Calculated properties

## rhombohedral GeTe (No. 160), polar rhombohedral structure, in compression along [0001], other stresses relaxed
r2SCAN results
remark: on a k-mesh that may miss the band edges; past the first instability in r2SCAN
computed energy gap E$_{g}$ when compressively strained by 8%: 0.27 eV
computed energy gap E$_{g}$ when compressively strained by 10%: 0.00 eV
computed energy gap E$_{g}$ when compressively strained by 12%: 0.00 eV
computed energy gap E$_{g}$ when compressively strained by 14%: 0.00 eV
computed energy gap E$_{g}$ when compressively strained by 16%: 0.00 eV
computed energy gap E$_{g}$ when compressively strained by 18%: 0.00 eV

## CH3I adsorbed on Al/Cu-terminated θ-CuAl2(101)
optB88-vdW//rev-vdW-DF2 results
remark: the same calculation in rev-vdW-DF2 missed its lab check
ΔE$_{ads}$ (negative for stable adsorption): -0.47 eV
ΔE$_{f}$ (vs. CH$_{4}$(g), HI(g), H$_{2}$(g)): 0.16 eV

## an extra Ar atom in amorphous Ru50Ta50, in one cell, at the most stable site, with nearby atoms Ru 2.44, Ru 2.67, Ta 2.67, Ru 2.75, Ta 2.75, Ta 2.77 Å away
r2SCAN results
remark: a most stable site has a host atom moved to another place, and a lower one may have been missed; a learned potential made the glass
Bader charge on Ar: -0.24 e
est. partial vol. of Ar: 22.0 Å3
greatest distance moved by a host atom (one of the ruthenium atoms): 1.53 Å

## bare (111)-oriented copper surface, O atom (bonded to C and Si, and to Cu of the surface; one of 2 alike) of intact adsorbed SiMe2(OMe)2, adsorbate coverage of 1.14 per nm²
r2SCAN on r2SCAN+rVV10 geometries results
Bader atomic charge q(O) in the electronic ground state: -1.38 e

## aqueous conversion of [Zr(C2H4NO2)(OH)2(H2O)3]⁺ (pentagonal bipyramidal, singlet, ligand bound by 1 amine N and 1 carboxyl O) to [Zr(C2H5NO2)(OH)3(H2O)2]⁺ (octahedral, singlet, ligand bound by 1 carboxyl O, protonated at amine N), balanced by liquid water; ligand, in any protonation state: glycinate
LC-ωPBE-D3(BJ)/SMD//B3LYP-D4 with no outer waters results
remark: not checked against measurements
standard-state Gibbs free energy change (25 °C): 0.4 kJ mol⁻¹

## antipolar Pbca phase of ZrO$_{2}$ with Sc and Mo substituted on 12.5% and 6.25% of the cation sites, respectively, fully relaxed, single Zr$_{26}$Sc$_{4}$Mo$_{2}$O$_{64}$ SQS
LDA results
remark: not checked against measurements
smallest pseudocubic lattice constant: 4.966 Å
length of the middle pseudocubic axis: 5.012 Å
longest edge of the pseudocubic cell: 5.190 Å

## clean (100) facet of MgO, ordered monolayer of the amine C18H39N (R-NH2 → RNH2*, R = octadecyl), 3.25 molecules/nm², 2 per cell
rev-vdW-DF2 results
remark: this kind of calculation missed its lab check; such changes were mostly too negative
coating-induced vacuum level shift without band bending: -1.26 eV

## Li-doped Σ5 (210)[001] symmetric tilt grain boundary of bcc Mo, one segregated atom for every 0.89 nm² of boundary
RPBE results
remark: only its sign in r2SCAN was checked against measurements
free-surface minus interface segregation energy per solute atom (Rice-Wang, negative = embrittling), with the most stable site on either fracture surface: -1.77 eV

## aqueous acid attack by H$_{3}$O⁺ on cluster-modeled SiO$_{2}$ (Si(OSiH$_{3}$)F$_{2}$-OSiH$_{3}$) with hydrolytic Si-O bond rupture, 1 extra explicit H2O, 1 M etchant, associative mechanism
DLPNO-CCSD(T)/CBS//B3LYP-D4 plus ωB97M-V/SMD solvation results
remark: this method missed its lab check; with so few waters the separated reactants lie too high, so the etchant seems too reactive
free energy of the adduct INT4 relative to the isolated reactants at 25 °C: 92.0 kJ mol⁻¹
Gibbs free energy of the fifth intermediate (adduct) relative to the separated reactants at 25 °C: 91.0 kJ mol⁻¹
TS4 Gibbs energy ΔG referenced to the separate reactants at 25 °C (Si–O bond rupture): 90.3 kJ mol⁻¹
Gibbs free energy of the product complex relative to the separated reactants at 25 °C: 62.8 kJ mol⁻¹

## hexagonal La$_{2}$O$_{3}$, Sn at the La position (SnLa), total magnetization (μB): 0 for q = +1, 1 for q = 0, metastable minimum for q = +1
HISS results
remark: one charge is never the lowest (negative U); the host also self-traps holes; such values missed their lab check
free-to-bound emission linewidth at 0 K (hole capture in charge state 0): 0.50 eV

## amorphous In-Ga oxide (In:Ga = 3:1), O atom (bonded to 2 In and 2 Ga; 3.62 Å from the defect) at an O vacancy holding one H (charge +1; as H on metal; the missing O was bonded to 4 In; nearest metals In at 1.9 Å, In at 2.3 Å, In at 2.6 Å, In at 2.8 Å and In at 3.3 Å)
r2SCAN results
remark: such values missed their lab check; a learned potential made the glass
¹⁷O quadrupole coupling constant (C_Q): -2.26 MHz
electric field gradient asymmetry parameter: 0.43

## clean amorphous HfO$_{2}$ after replacing O with 2 F at 2.5 nm⁻², recoil ejection of HfF from the surface, HfF kicked as a whole normal to and out of the surface, 2 Hf-O and 2 Hf-F bonds to the surface, Hf lying 1.83 Å below the top atom, 1.19 nm² lateral cell, 0 K
RPBE on r2SCAN geometries results
remark: not checked against measurements; a learned potential made the glass
frozen-fragment dissociation energy for loss of neutral HfF: 17.45 eV

## corundum-type Ga$_{2}$O$_{3}$, Cd at the Ga position (CdGa)
DD-RSH-CAM results
remark: this charge state isn't settled
shortest Cd–O bond length, q = +3: 2.09 Å
distance of the Cd atom from the lattice site, charge +3: 0.57 Å
shortest Cd–O bond length, q = +1: 2.07 Å
distance of the Cd atom from the lattice site, charge +1: 0.01 Å
shortest Cd–O bond length, q = -1: 2.10 Å
distance of the Cd atom from the lattice site, charge -1: 0.22 Å

## layered hexagonal (held flat) ZnO with Li on 4.17% of the cation sites and B on 4.17% of the cation sites, stress-free, one quasi-random Zn44Li2B2O48 cell
LDA results
remark: not checked against measurements
energy relative to the wurtzite phase: 139.0 meV per formula unit

## BN (F-43m), Cu on B's site, net spin 3 μB at charge +1 and 2 μB at charge 0
HISS results
remark: such values missed their lab check
vertical PL energy, conduction band electron captured by the defect at q = +1: 5.32 eV
Franck-Condon photoionization energy for electron release from charge 0: 6.13 eV
vertical photoluminescence energy for hole capture at charge 0: 0.52 eV
vertical hole photoionization energy of the defect in charge state +1: 1.33 eV

## beta-Si3N4 (P63/m), Re on Si's site, charge 0, spin 1/2, about Cs symmetry, nucleus: N with 2 Si at 1.69 to 1.71 Å and 1 Re at 1.92 Å, 1.92 Å from the atom with the most spin, mean of 2 alike
HSE06 results
¹⁴N principal hyperfine coupling constant (smallest in magnitude): -4.64 MHz
intermediate-magnitude principal value of the ¹⁴N hyperfine tensor: -5.03 MHz
A(¹⁴N) principal value (largest in magnitude): 10.3 MHz
core-polarization correction to the ¹⁴N Fermi-contact hyperfine coupling: -4.14 MHz

## [Mn(C$_{6}$H$_{5}$O$_{7}$)(H$_{2}$O)$_{3}$] in aqueous solution, octahedral, quintet, ligand bound by 1 alcohol O and 2 carboxyl O, protonated at carboxyl O; ligand, in any protonation state: citrate
ωB97M-V/SMD//B3LYP-D4 with 12 explicit outer waters results
total IAO charge on the outer water molecules: 0.19 e

## interstitially incorporated Pt in amorphous InGaZnO$_{4}$, charge +2 e, most stable site in each amorphous cell, cell-averaged
r2SCAN results
remark: this method missed its lab check; a learned potential made the glass
d$_{NN}$ of Pt: 2.01 Å

## 4H-SiC (P63mc), Be on Si's site next to interstitial F, 4H polytype, charge -1, on the Si site with 4 C at 1.89 to 1.90 Å, atom: Be with 1 F at 1.54 Å and 3 C at 1.80 to 1.87 Å, part of the defect
PBEsol ΔSCF on r2SCAN geometries results
remark: such values missed their lab check, which had only other elements
Be 1s core-level shift with respect to Be_Si in the -2 charge state: 1.04 eV

## am-In$_{2}$O$_{3}$, O atom (bonded to 3 In; 3.13 Å from the defect) at an O vacancy holding one H (charge -1; as H on metal; the missing O was bonded to 3 In; nearest metals In at 1.7 Å, In at 1.9 Å, In at 2.2 Å, In at 3.3 Å and In at 3.7 Å)
LAK on r2SCAN geometries results
remark: such values missed their lab check; a learned potential made the glass; the structure isn't a minimum in HSE06; it may ionize in a larger cell; metals trap two of the electrons, and in HSE06 such forms are almost never as stable as charge +1
¹⁷O quadrupole coupling constant (C_Q): 4.43 MHz

## one H atom on free-standing pristine monolayer 1H-WS2
rev-vdW-DF2 on r2SCAN+rVV10 geometries results
remark: r2SCAN+rVV10 missed the one such barrier measured; bonds of the sheet break open; partly strain, at r2SCAN+rVV10's lattice constant
energy at the permeation saddle point (free-atom limit taken as zero): 0.36 eV
energy at the penetration saddle point, ½ H$_{2}$ reference: 2.78 eV

## H interstitial near the Si(111) interface with SiO$_{2}$, 0.8 Å deep on the Si side of interface 1, 2 Si bonds for q = +1, 1 Si bonds for q = -1, E$_{F}$ = E$_{VBM}$(Si), μ from H$_{2}$ molecules
HISS results
remark: one site in one model; its depth differs with its charge; not checked against measurements
formation energy (q = -1): 2.80 eV

## (110) rs-MgO/rs-ZnO SL, 3 and 1 cation planes in turn, stress-free, space group Pmmm
DD-PBE0 on r2SCAN+rVV10 geometries results
remark: not checked against measurements
computed bandgap energy: 6.00 eV

## Sr-doped ZnO (P63mc, 1.39% of Zn sites substituted, 5.9×10²⁰ cm⁻³), periodically repeated neutral dopants, lattice constants fixed at the undoped r2SCAN values, no SOC
r2SCAN results
remark: not checked against measurements
number of free carriers per dopant atom in the host bands: 0.00

## amorphous SiO2 with 4.1 OH per nm², band of the O-H stretch of hydrogen-bonded OH bonded to Si (the lower in wavenumber of 2 such; one mode per cell) at the reacting site after the step (O)2Hf(NEtMe)2* + H2O → (O)2Hf(NEtMe)(OH)* + HNEtMe (earlier: Hf(NEtMe)4 binds at O-H and loses NEtMe as HNEtMe, then the grafted group loses NEtMe as HNEtMe to another O-H), 1.5 nm² cell
r2SCAN+rVV10 results
remark: not checked against measurements; one small patch, and a learned potential made the glass; the product may have lower forms
surface-normal component of the infrared intensity per cell: 0.1 km/mol

## otherwise hydrogen-covered silicon (110) face, band of the Si-C stretch of CH3 bonded to Si (mixed with the wag of SiH2 bonded to C and Ge; one mode per cell) at the reacting site after the step SiH3CH3(g) → SiH2CH3* + H* (at two bonded surface atoms (bare Ge and bare Ge)), A$_{cell}$ = 1.3 nm²
rev-vdW-DF2 results
remark: the product may have lower forms
ω$_{harm}$: 686 cm-1

## (001)-oriented anatase TiO$_{2}$ after surface hydroxylation (4.7 × 10¹⁴ terminal OH groups/cm²), F atom (bonded to Mo; F-Mo 1.84 Å; one of 2 alike) of intact adsorbed MoF6, adsorbate coverage of 0.78 per nm²
r2SCAN ΔSCF on r2SCAN+rVV10 geometries results
remark: not checked against measurements; the real surface's full reconstruction is left out; at best metastable, as a reacted form is lower; less sure, as electrons probably drifted into a level that the hole pulls down
F 1s binding energy shift relative to F bonded to Mo in gas-phase MoF$_{6}$: -2.67 eV
final-state effect on the F 1s core-electron binding energy shift from F bonded to Mo in gaseous MoF$_{6}$: -1.51 eV

## hexagonal MoP (No. 187), vacancy-mediated migration of Mn, substitutional on the Mo site, paired with a Mo vacancy, chemical potentials limited by the elemental phases or spontaneous vacancy formation, competing compounds neglected
PBEsol on r2SCAN geometries results
remark: the same calculation in r2SCAN missed its lab check; diffusion in real samples may be far faster
activation energy of diffusion with equilibrium vacancies, Mo-rich: 6.27 eV
activation energy of diffusion with equilibrium vacancies, P-rich: 4.75 eV

## bond scission of adsorbed CH$_{3}$N(C)CH$_{2}$C(CH$_{3}$)O that gives CH$_{3}$N(C)CH$_{2}$C(CH$_{2}$)O* and H* on nickel (111)
rev-vdW-DF2 results
C-H bond length in the transition state (breaking bond): 1.41 Å
ν$_{imag}$ of the transition state (magnitude, slab frozen): 730 cm-1
net atomic Bader charges summed over the adsorbate in the transition state: -0.66 e
ΔE$_{ZPE}$‡ for the forward reaction: -0.15 eV

## bare (111)-oriented platinum surface, N atom (in C6H18N3Si; bonded to 2 C and Si) of reacted SiH(NMe2)3 (split into C6H18N3Si (on Pt) and H (on Pt)), adsorbate coverage of 0.94 per nm²
RPBE ΔSCF on r2SCAN+rVV10 geometries results
remark: not checked against measurements; other products may be lower; the hole is probably overscreened in this small cell
work-function-corrected N 1s BE shift (adsorbate-free surface Φ added) relative to N coordinated to 2 C and one Si in tris(dimethylamino)silane (TDMAS) vapor: 0.27 eV

## one Br atom on free-standing monolayer 1H-WSe$_{2}$ with two Se vacancies, one in each face and as close as they can be
transition-state theory on rev-vdW-DF2 on r2SCAN+rVV10 geometries results
remark: not checked against measurements; bonds of the sheet break open; new bonds form within the sheet; an electronic state is unsure; the atom probably desorbs more easily than it passes; rough, by a factor of ten or more; no tunnelling
log10 of the rate constant in s⁻¹ for crossing the barrier through the sheet from the landing site at 25 °C: -40.0
log10 of the rate constant in s⁻¹ for crossing the barrier through the sheet from the landing site at 400 °C: -10.8

## vanadium on W's site beside a vacancy of Se in free-standing monolayer 2H-WSe2
dielectric-dependent range-separated hybrid r2SCAN results
remark: a charge is only barely stable; such values missed their lab check
(1+/0) donor level above the valence band: 0.14 eV
(1+/0) donor level below the conduction band: 2.44 eV
CTL (+1/0) w.r.t. vacuum: -5.63 eV